crystal, case, theory, remark, elastic constant C11 [GPa], elastic constant C12 [GPa], elastic constant C13 [GPa], elastic constant C33 [GPa], elastic constant C44 [GPa]
wurtzite ZnO:Ti with 2.08% cation-site substitution and 2.08% of cation sites vacant for charge compensation, "σ = 0, monodomain, single SQS configuration, Zn46TiO48", DFT (r2SCAN), not checked against measurements, 194, 117, 104, 204, 36
oxygen-doped wurtzite AlN (6.25% of the anion sites) with 2.08% compensating cation vacancies, "(0001) film at -1% biaxial strain, Al47N45O3 cell, single domain", r2SCAN+rVV10, not checked against measurements, 409, 150, 106, 394, 114